Computed values

Formula	System	Functional	Remark	Initial-state ΔBE(O 1s) vs. the O mean in the defect-free film [eV]	Initial-state O 1s core-level binding energy shift relative to the same atom in the defect-free structure [eV]
amorphous InGaZnO4 of low density (5.53 g/cm³)	O atom (neighbours Ga at 1.80 Å (which has 4 O), In at 2.09 Å (5 O), In at 2.23 Å (6 O); 2.73 Å from the defect) at an O vacancy holding two H (charge 0; as two H on metals; the missing O was bonded to 2 In and 1 Zn; nearest metals In at 2.0 Å, Zn at 2.1 Å, In at 2.1 Å, Zn at 3.6 Å and Zn at 3.6 Å)	r²SCAN	not checked against measurements; a learned potential made the glass; with the core hole its sign may differ	-0.19	-0.42